InF3(01-12), ligand transfer F* + SiCl4 → Cl* + SiFCl3, which hands Cl to a top In atom (originally bonded to 6 F), 1.17 nm² surface cell | r2SCAN+rVV10 (remark: not checked against measurements) | energy of the lowest-energy bound state located relative to the separated reactants -1.30 eV | reaction energy from the strongest-bound state located to the separated products 0.44 eV
α-AlF3(01-12) at its fivefold site, ligand transfer F* + SiCl4 → Cl* + SiFCl3, which hands Cl to a top Al atom (originally bonded to 5 F; already with 1 Cl in place of as many F), 1.92 nm² cell | RPBE//r2SCAN+rVV10 (remark: not checked against measurements) | energy of the lowest-energy bound state located relative to the separated reactants -0.01 eV
HfF4(100), ligand transfer F* + SiBr4 → Br* + SiFBr3, which hands Br to a top Hf atom (originally bonded to 6 F), 1.52 nm² surface cell | rev-vdW-DF2//r2SCAN+rVV10 (remark: not checked against measurements) | energy of the lowest-energy bound state located relative to the separated reactants -0.55 eV
fluorinated α-Al2O3 (0001) surface with an F coverage of 10.2 nm⁻², ligand transfer F* + Zn(C2H5)2 → C2H5* + ZnF(C2H5), which hands C2H5 to a top Al atom (originally bonded to 2 O and 2 F), 1.37 nm² surface cell | HSE06-D3(BJ)//r2SCAN+rVV10 (remark: not checked against measurements; the starting site has a lower form) | energy of the lowest-energy bound state located relative to the separated reactants -1.54 eV | reaction energy from the strongest-bound state located to the separated products 1.89 eV
LaF3(0001), ligand transfer F* + SiHCl(CH3)2 → Cl* + SiHF(CH3)2, which hands Cl to a top La atom (originally bonded to 9 F), 1.33 nm² surface cell | rev-vdW-DF2//r2SCAN+rVV10 (remark: not checked against measurements) | energy of the lowest-energy bound state located relative to the separated reactants -1.09 eV | reaction energy from the strongest-bound state located to the separated products 0.63 eV